Calculated properties

BH2 adsorbed on Mo(321)
functional: rev-vdW-DF2
nearest-neighbour B_ads–Mo_surf distance: 2.28 Å
nearest-neighbour H_ads–Mo_surf distance: 1.93 Å
longest boron-hydrogen bond length in the adsorbate: 1.30 Å